We ran DFT (r2SCAN) on an ordered alloy with In on 1 of 16 Ge sites in Ge [Fd-3m] (neutral Ge15In cell of symmetry F-43m, in tension along [111], other stresses relaxed) and found that its lateral strain normal to both the tensile axis and [1-10] at 15% elongation is -2.0 %, its lateral strain normal to both the tensile axis and [1-10] at 17.5% elongation is -2.2 % and its lateral strain normal to both the tensile axis and [1-10] at 20% elongation is -2.6 %.

We ran DFT (r2SCAN) on Bi migration by the vacancy mechanism in W [Pm-3n] (on W's site, paired with a vacancy of W) and found that its q_Bader(Bi) at the transition state is -0.15 e, its Bi magnetic moment at the saddle point is 0 μB, its defect relaxation volume in the saddle-point configuration is 1.1 Å3 and its d_min(Bi-W) at the TS is 2.61 angstrom.

When the gas-phase protolysis TaBr5 + CH3CH2OH → Ta(CH3CH2O)Br4 + HBr is calculated with transition-state theory with Eckart tunneling on r²SCAN-D4//ωB97X-D3(BJ) (remark: the same calculation in ωB97M-V missed its lab check on rates; overstated, as the saddle lies below the reactants), the log10 k_HPL at 100 °C (k in cm³/molecule/s) is -12.1, the log10 k_HPL at 200 °C (k in cm³/molecule/s) is -12.7, the log10 k_HPL at 300 °C (k in cm³/molecule/s) is -13.0 and the log10 k_HPL at 400 °C (k in cm³/molecule/s) is -13.2.

We ran DD-PBE0 on HSE06 geometries on tin on a lattice site next to an interstitial chromium atom (Sn_{Si}–Cr_{i}) in diamond cubic Si (charge +1, spin 5/2, about C2v symmetry, nucleus: Si with 4 Si at 2.32 to 2.36 Å, 4.83 Å from the atom with the most spin, mean of 2 alike) (remark: the isotropic part lacks core polarization) and found that its isotropic hyperfine constant a(²⁹Si) is -4.18 MHz and its axial component b of the ²⁹Si hyperfine tensor (A∥ = a + 2b) is -0.38 MHz.

We ran DFT (r2SCAN) on a single Ag atom inserted into an organosilicate glass network (SiCOH) with a 2:3 ratio of methyl groups to Si atoms (charge +1, mean over cells' lowest sites) (remark: this method missed its lab check; the glass is a bond-switching model) and found that its distance from Ag to its nearest neighbor is 2.27 angstrom.

When an F atom (in F5Mo; bonded to Mo, and to Cu of the surface; F-Mo 1.94 Å, F-surface Cu 2.14 Å; one of 2 alike) of the adsorbed product of the step MoF6 → MoF5* + F* on clean Cu(111) surface (coverage 1.14 per nm²) is calculated with RPBE ΔSCF on r²SCAN+rVV10 geometries (remark: its lab check passed, but had no case like this; may be in another magnetic state; the product may have lower forms), the F 1s binding energy (referenced to the Fermi level, calibrated to one measured line) is 683.54 eV.

We ran PBEsol on rescaled r²SCAN geometries on a free-standing 0.77 nm thick (0001) film of Al3Ir [P63/mmc] (6 atomic layers, both faces Al-terminated and cut 1.32 Å above the next Al/Ir layer) (remark: not checked against measurements) and found that its energy ΔE above the bulk crystalline phase (T = 0 K) is 0.393 eV/atom and its excess energy per unit nominal surface area at 0 K is 1.59 J m⁻².

When Al on Si's site next to interstitial C in 4H-SiC [P63mc] (4H polytype, charge +1, on the Si site with 4 C at 1.89 to 1.90 Å and the C site with 4 Si at 1.89 Å, atom: Al with 5 C at 1.93 to 2.46 Å, part of the defect) is calculated with r²SCAN ΔSCF (remark: such values missed their lab check, which had only other elements), the Al 2p XPS chemical shift vs. Al on the Si site (q = -1) is 1.44 eV, the initial-state term of ΔE_B(Al 2p) (reference: Al on the Si site, defect charge -1) is 1.44 eV and the core-hole screening contribution to the Al 2p binding-energy shift with respect to substitutional Al_Si with charge -1 is 0.00 eV.

We ran DFT (r2SCAN) on beryllium replacing gallium next to scandium replacing gallium (BeGa–ScGa) in wurtzite GaN [P63mc] (net spin 1 μB at charge 0 and 0 μB at charge -1) (remark: one charge would lose its carrier to a band; from an extrapolated curve; such barriers missed their lab check, and real ones can be far lower) and found that its activation barrier for capture of an electron at charge 0, Marcus model is 0.77 eV, its classical activation energy for hole capture at charge -1, from the CC diagram is 0.21 eV and its hole capture barrier from Marcus theory (initial charge state -1) is 0.20 eV.

When a vacancy on the gallium sublattice next to a vacancy on the phosphorus sublattice (VGa–VP) in zinc-blende GaP [F-43m] (charge -2, atom: Ga with 4 P at 2.31 to 2.39 Å, 3.8 Å from the defect) is calculated with PBEsol ΔSCF on r²SCAN geometries (remark: such values missed their lab check, which had only other elements; one k-point can split like atoms by about 0.3 eV), the change in gallium 2p binding energy from its perfect-crystal value is -0.79 eV.

When the reaction Ni(cyclo[C(CHCH3)CHCHCHCH])* → Ni* + cyclo[C(CHCH3)CHCHCHCH]* on Ni-terminated δ-Ni2Si(100) (axes b < a < c) precovered with 15.3 Si per nm² (1.05 nm² cell) is calculated with RPBE//rev-vdW-DF2 (remark: this method puts whole depositions too far uphill), the reaction energy with each species adsorbed separately is 0.05 eV.

When vacancy-assisted diffusion of substitutional lanthanum on scandium sites in cubic Sc2O3 [Ia-3] (path: the lowest for long-range travel, charge -3) is calculated with hybrid DFT (HSE06) (remark: not checked against measurements), the barrier height for migration is 2.90 eV.

We ran rev-vdW-DF2//r²SCAN+rVV10 on the reaction H2O(g) → O(surface) + H2(g) on bare InP(110) following oxygen adsorption, 8.2 × 10¹⁴ cm⁻² O added (1.47 nm² cell) (remark: r2SCAN+rVV10 missed its lab check on metals; a rebuilt layer, which a real surface needn't reach) and found that its average reaction energy from zero to this coverage is -0.57 eV.

We ran rev-vdW-DF2 on the band of the C-H stretch of CH3 bonded to N (the lower in wavenumber of 2 such; one mode per cell) at the reacting site after the step SiMe2(NMe2)2 → SiMe2(NMe2)* + NMe2* on bare monoclinic HfO2(-111) (1.3 nm² cell) (remark: not checked against measurements; the product may have lower forms) and found that its infrared intensity per cell for polarization perpendicular to the surface is 3.4 km/mol.

We ran hybrid DFT (HSE06) on nitrogen replacing oxygen next to zinc replacing indium (NO–ZnIn) in c-In2O3 (charge +2, spin 1, on the In site with 6 O at a mean 2.19 Å, about C1 symmetry, nucleus: In with 5 O at 2.10 to 2.17 Å, 3.35 Å from the atom with the most spin) (remark: the isotropic part lacks core polarization) and found that its Fermi contact hyperfine parameter a of ¹¹⁵In is 13.2 MHz and its anisotropic ¹¹⁵In hyperfine interaction constant b (A∥ = a + 2b) is 2.94 MHz.

We ran r²SCAN on HSE06 geometries on Ag on Ti's site in rutile TiO2 [P42/mnm] (charge 0, spin 1/2, about D2h symmetry, nucleus: Ti with 6 O at 1.90 to 2.01 Å, 3.6 Å from the atom with the most spin, mean of 4 alike) (remark: not checked against measurements; this charge is never the stable one) and found that its e²qQ/h of ⁴⁷Ti is -24.6 MHz.

When a free-standing (100) film of 6 cation layers cut from non-polar orthorhombic (Pbcn) ZrO2 (indexed on a 5.0 × 5.6 × 5.2 Å cell, with 1 × (O replaced by 2 F) on each face per 29 Å² cell) is calculated with r²SCAN+rVV10 (remark: not checked against measurements; the Pbcn crystal isn't quite a minimum), the mid-film cation–anion polar displacement (in-plane magnitude) is 0.156 angstrom and the magnitude of the out-of-plane cation–anion polar displacement at the film center is 0.000 angstrom.

When the step Al(CH3)3* + CuI* → Al(CH3)3I* + Cu* on the η2-CuAl(001) surface terminated by Al/Cu (setting b < c < a) is calculated with harmonic transition-state theory on rev-vdW-DF2 (remark: this method missed its lab check on barriers; further bonds break past the saddle), the log10 of the forward rate constant in s⁻¹ at 200 °C, per site at unit coverages is -0.6, the log10 of the forward rate constant in s⁻¹ at 300 °C, per site at unit coverages is 1.5, the log10 of the forward rate constant in s⁻¹ at 400 °C, per site at unit coverages is 2.9 and the 300 °C reverse rate constant per site at unit coverages, log10(k/s⁻¹) is 7.6.

When one adsorbed Al atom on an Mo(211) substrate is calculated with transition-state theory on PBEsol with r²SCAN+rVV10's prefactor (remark: the same calculation in r2SCAN+rVV10 missed its lab check on barriers), the site-to-site jump frequency per path along the easiest direction at 25 °C is 310000 s⁻¹, the site-to-site jump frequency per path along the easiest direction at 100 °C is 8.4e+06 s⁻¹, the site-to-site jump frequency per path along the easiest direction at 250 °C is 3.7e+08 s⁻¹ and the site-to-site jump frequency per path along the easiest direction at 400 °C is 3e+09 s⁻¹.

We ran r²SCAN+rVV10 on CF4 on bare TiN(111) (Ti termination) (coverage 1.08 per nm², intact) (remark: the slab's magnetism is unchecked; the slab's magnetism is probably much exaggerated) and found that its net atoms-in-molecules (Bader) charge on the adsorbate is -0.06 e, its ΔΦ is -0.17 eV and its size of the Hirshfeld-partitioned spin moment on the adsorbed species is 0.04 μB.

When HF attack on Si(OH)3-OH in water with cleavage of the Si-O bond (4 further explicit waters, etchant at 1 mol/L, associative path) is calculated with DLPNO-CCSD(T)/CBS//B3LYP-D4 plus ωB97M-V/SMD solvation (remark: this method missed its lab check; in ωB97M-V/SMD it lies below a neighboring minimum, so is no barrier from that side), the G(TS2) − G(separated reactants) for H transfer at 25 °C is 31.3 kJ mol⁻¹.

When a single S atom inserted into amorphous Ti35Al15N50 (mean over cells, without zero-point energy) is calculated with PBEsol on rescaled r²SCAN geometries (remark: not checked against measurements; the glass itself settled at a saddle, which makes this unsure; an unconverged hop may be higher; one hop may have a higher saddle; for H in metallic glasses such barriers are mostly above the measured ones; a learned potential made the glass), the E_a per atom for permeation from triplet S2(g) is 1.50 eV.

When an O atom (bonded to 3 Ga; 3.04 Å from the defect) at an O vacancy with one H 2.1 Å away (charge -1; as H on metal; the missing O was bonded to 3 Ga; the metals nearest to the vacant site are Ga at 1.4 Å, Ga at 1.6 Å, Ga at 2.2 Å, Ga at 3.2 Å and Ga at 3.6 Å) in non-crystalline Ga2O3 is calculated with DFT (r2SCAN) (remark: not checked against measurements; a learned potential made the glass; metals trap two of the electrons; without the cell's charged background, about 0.2 eV higher per unit of positive charge; with the core hole its sign may differ), the initial-state O 1s core-level shift (CLS) from the mean O binding energy in the defect-free film is -0.49 eV and the initial-state O 1s core-level binding energy shift relative to the same atom in the defect-free structure is -0.35 eV.

When H_i in a-In-Ga-Zn-O (In:Ga:Zn = 1:4:1) (174-atom sample no. 8, Fermi level at the conduction band minimum, against ½H2) is calculated with HISS (remark: a learned potential made the glass; the activation energy is too high, to judge by measurements), the E_f + E_m (lowest formation energy, long-range migration barrier), q = +1 is 1.13 eV.

When fluorine replacing oxygen next to germanium replacing lanthanum (FO–GeLa) in A-La2O3 (charge +2, on the O site with 6 La at 2.73 Å) is calculated with DFT (r2SCAN) (remark: such values missed their lab check), the initial-state O 1s core-level shift (CLS) in binding energy vs. pristine bulk, mean over 2 atoms 1.8 Å from the defect centre is 1.16 eV, the O 1s XPS binding energy shift from the pristine host (initial-state approximation, one atom 3.1 Å away from the defect center) is 1.15 eV, the O 1s XPS binding energy shift from the pristine host (initial-state approximation, one atom 3.2 Å away from the defect center) is 1.05 eV, the initial-state O 1s core-level shift (CLS) in binding energy vs. pristine bulk, mean over 2 atoms 3.4 Å from the defect centre is 0.20 eV and the initial-state O 1s core-level shift (CLS) in binding energy vs. pristine bulk, mean over 2 atoms 4.3 Å from the defect centre is 0.14 eV.

When the reaction Si-O + H2 → Si-H + H-O of one molecule with one Si-O bond in amorphous Zn2SiO4 (at one 1.65 Å bond picked for a low product, with the attacked Si bonded to 4 O, and the leaving O to 1 Si and 2 Zn at angles of 91° and 111° to the bond) is calculated with r²SCAN+rVV10 (remark: barely checked against measurements; a learned potential made the glass; other bonds change too; probably about 0.2 eV too low, to judge by coupled cluster on molecules; the search is unsure in glasses with a metal; reducing the cations instead may be far more favourable), the reaction barrier measured from the free molecule and the empty glass is 2.04 eV and the activation energy E_a from the lowest-energy pre-reaction state at the bond is 1.88 eV.

We ran rev-vdW-DF2 on gaseous Cr(C4H6)(CO)4 (C4H6 has SMILES C=CC=C) (from the crystal with space group P-1, 2 formula units per primitive cell) and found that its permanent dipole moment is 3.99 D, its lowest harmonic vibrational wavenumber is 60 cm^-1 and its mean bond length ⟨d(Cr–C)⟩ is 2.050 angstrom.

We ran r²SCAN+rVV10 on an antiparallel CdBr2 bilayer at the midpoint of the sliding path from AbC AcB to AbC BaC (sites lettered from the bottom, anions in capitals) (remark: not checked against measurements) and found that its energy referenced to the AbC AcB stacking order is 13.69 meV per unit cell and its vertical distance between the nearest atomic planes of adjacent layers is 3.312 angstrom.

When the removal of one surface atom as TaO2(g) on initially clean Ta(110) after adsorption of 19.6 O atoms per nm² (0.92 nm² cell) is calculated with r²SCAN+rVV10 (remark: not checked against measurements; a rebuilt layer, which a real surface needn't reach; an upper bound), the removal energy at the easiest site found, with any ligands taken from the surface is 10.15 eV.

When the gas-phase ligand exchange MoOCl4 + Al(N(CH3)2)3 → MoO(N(CH3)2)Cl3 + Al(N(CH3)2)2Cl is calculated with PBE0-D3(BJ)//ωB97X-D3(BJ) (ωB97X-V for some structures) (remark: not checked against measurements), the H(TS) − H(separated reactants) at 298 K on the singlet (S = 0) surface is -91.8 kJ mol⁻¹.

We ran DFT (r2SCAN) on a Zn atom (bonded to 4 O; 2.69 Å from the defect) at an O vacancy holding two H (charge +2; as one H on metal and a hydroxyl; the missing O was bonded to 2 Ga and 2 Zn; nearest metals Zn at 1.5 Å, Ga at 1.9 Å, Zn at 2.2 Å, Ga at 2.3 Å and Ga at 3.3 Å) in a-In–Ga–Zn–O with cation ratio In:Ga:Zn = 1:3:2 (remark: not checked against measurements; a learned potential made the glass; without the cell's charged background, about 0.2 eV higher per unit of positive charge; with the core hole its sign may differ) and found that its initial-state Zn 1s core-level shift (CLS) from the mean Zn binding energy in the defect-free film is 0.30 eV and its initial-state Zn 1s core-level binding energy shift relative to the same atom in the defect-free structure is 0.04 eV.

We ran HSE06 ΔSCF on HSE06+D3(BJ) geometries on an O atom (bonded to 2 Al at 1.71 to 1.72 Å with an angle of 116°; 0.0 Å from the defect's centre; 1.1 Å into the amorphous Al2O3 from the interface) at an O dangling bond (backed by two Al) (charge -1; 1.1 Å into the amorphous Al2O3 from the interface) in a stack of amorphous Al2O3 on monolayer MoS2 (remark: atoms' shifts narrowly missed their lab check; one small model of the interface; includes a wider rearrangement of the stack; not converged with the cell's size) and found that its defect-induced shift in the O 1s binding energy of the same atom is -2.88 eV.